Computed values

Compound, Symmetry, System, Theory, Result
TiMoRu2, P4/mmm, -0.8% biaxial strain in the (100) plane, TPSS, mean Fermi velocity 4.268 10⁵ m/s
Sr6Pt2Au, P-31m, +1.2% biaxial strain in the (0001) plane, PBEsol, "energy relative to the unstrained cell 1.541 meV/atom; mean in-plane stress, positive in tension 0.526 GPa"